Simulation summary

formula  symmetry  system  method  DOS within ~0.2 eV of E$_{F}$ [states/eV per atom]
MgSn$_{2}$CdS$_{4}$  Cmmm, no. 65  at a pressure of 4 GPa  PW91  0.153